First-principles data

[DFT-r2SCAN] TiMnCo2 (space group P4/mmm) (remark: doubtful: the cell and its end members may not have kept one structure): energy of mixing from TiCo and MnCo in the Pm-3m structure = -115.2 meV/atom